Simulation summary

- W3Mo2Si10(001) in #12, 14.8 Å film: PET-MAD-S 1.6 (machine-learned potential) E_surf 2.30 J m-2